Formula & System & Functional & Remark & Result \\
\hline
low-density a-InGaZnO$_{4}$ model with ρ = 5.53 g·cm⁻³ & Zn atom (bonded to 4 O; 2.80 Å from the defect) at an O vacancy (charge 0; the missing O was bonded to 1 In, 1 Ga and 1 Zn; nearest metals Zn at 1.4 Å, Ga at 1.7 Å, In at 1.9 Å, Zn at 2.8 Å and Zn at 3.4 Å) & DFT-r2SCAN & not checked against measurements; a learned potential made the glass; with the core hole its sign may differ & ΔE$_{B}$(Zn 1s, initial state) with respect to the pristine-film Zn average 0.11 eV; initial-state zinc 1s core-electron binding energy minus that of the same atom without the defect 0.10 eV \\
elementary step CHCC* → CH* + C2* on NiAl(110) with mixed Al/Ni termination & - & rev-vdW-DF2 & - & carbon–carbon distance in the transition structure (bond being broken) 1.95 Å; magnitude of the TS imaginary frequency with the slab atoms held fixed 352 cm⁻¹; net Bader charge of the adsorbate at the transition state -2.50 e; ZPE correction to E$_{a}$,fwd -0.06 eV \\